crystal  space group  case  theory  remark  EA [eV]  expt.
(010) monoclinic ZnSnCdO₃ surface  P2₁/m, no. 11  d_slab = 8.8 Å  r²SCAN+D3(BJ)  -  4.1  -
RhGaSe3  P21/m  sheet, 1 layer  r²SCAN+D3(BJ)  -  4.7  -
(100) orthorhombic GaIn₃ScN₅ surface  Imm2, no. 44  d_slab = 3.4 Å  GGA-PBEsol  doubtful: the cells may differ in a second way, such as a distortion that only some of them made, so their differences needn't come from the stated change  3.8  -
Zn4S3Te  R3m  (11-20) surface, 5.9 Å film  r²SCAN+D3(BJ)-ATM  -  3.5  -
InGa3Se4  -  Al substituting for Ga (site 3 of 3) in a sheet, 1 in 12  r²SCAN+rVV10  doubtful  3.8  -
(100) orthorhombic CdK₂CsF₅ surface  Immm, no. 71  d_slab = 8.7 Å  DFT-LDA  -  2.0  -
As₂O₃  -  substitutional germanium on the arsenic site (site 2 of 2) in a sheet, substitution level 1/8  WC  -  4.6  -
Ge2SeTe  Pmc21  sheet, 1 layer  MS1  -  3.4  -
(010) monoclinic Ba₂CN₂I₂ surface  C2/m, no. 12  d_slab = 7.1 Å  r²SCAN  -  1.4  -
(0001) A-type Gd₂O₃ surface  -  d_slab = 5.8 Å  r²SCAN  -  2.3  Gd2O3 (Ia-3): electron affinity 2.5 eV
(100) tetragonal ThLa₂CaN₄ surface  I4/mmm, no. 139  d_slab = 5.1 Å  HSE  -  1.3  -
CoPt2O6  P-31m  (11-20) surface, 10.2 Å film  HSE  doubtful  6.3  -
(0001) hexagonal CdO surface  P6₃/mmc, no. 194  d_slab = 9.5 Å  DFT-LDA  -  5.4  -
PtVSe₄  -  two-dimensional crystal  WC  doubtful  4.7  -
Mo₂WS₆  -  two-dimensional crystal  HSE  -  4.2  -
PbFAt  -  two-dimensional crystal  GGA-PBEsol  -  4.2  -
rhombohedral BiSbSe₂Te  R3m, no. 160  two-dimensional crystal, 2 ML  rev-vdW-DF2  -  5.0  -
(010) monoclinic TaSrF₇ surface  P2₁/m, no. 11  d_slab = 7.2 Å  HSE12s  -  3.0  -
(100) orthorhombic ZnCd₂SeTe₂ surface  Cmc2₁, no. 36  d_slab = 6.6 Å  rMS-RPBEl  -  3.5  -
(110) tetragonal AlGaSb₂ surface  I-42d, no. 122  d_slab = 8.7 Å  DFT-LDA  -  4.2  -
(11-20) trigonal Al₃InAs₃Sb surface  P3m1, no. 156  d_slab = 4.2 Å  r²SCAN  -  3.6  -
(010) orthorhombic KCNS surface  -  d_slab = 16.4 Å  r²SCAN+rVV10  -  1.6  -
CeBr3  P63/m  (0001) surface, 12.9 Å film  GGA-PBEsol  -  4.5  -
(110) orthorhombic MoNiO₄ surface  Cmcm, no. 63  d_slab = 14.1 Å  optB88-vdW  doubtful  5.0  -
(010) monoclinic Ag₂Cr₂SbS₆ surface  C2/m, no. 12  d_slab = 10.7 Å  HSE  -  4.3  -
(010) orthorhombic Ag₂GeSSe₂ surface  Cmc2₁, no. 36  d_slab = 7.1 Å  r²SCAN+rVV10  -  4.3  -
CdSn2S3  Imm2  sheet, 2 layers  HSE  -  3.5  -
(11-20) rhombohedral TlLi₂AsI₆ surface  R-3, no. 148  d_slab = 10.8 Å  r²SCAN  -  4.3  -
(110) orthorhombic PdBaS₂ surface  Cmcm, no. 63  d_slab = 17.0 Å  DFT-LDA  -  3.2  -
(010) orthorhombic InScN₂ surface  Pmma, no. 51  d_slab = 8.1 Å  SCAN+rVV10  -  3.8  -
(100) PbFCl-type GdOCl surface  -  d_slab = 7.8 Å  HSE03  -  1.4  -
(11-20) rhombohedral Al₃InSb₄ surface  R3m, no. 160  d_slab = 8.8 Å  HSE  -  3.9  -